At the LDA level, L12 Ti$_3$Al (remark: doubtful: it includes the strain energy of another functional's geometry) shows an alloy formation energy referenced to the Fm$\bar{3}$m phases of aluminum and titanium of -324.1 meV/atom.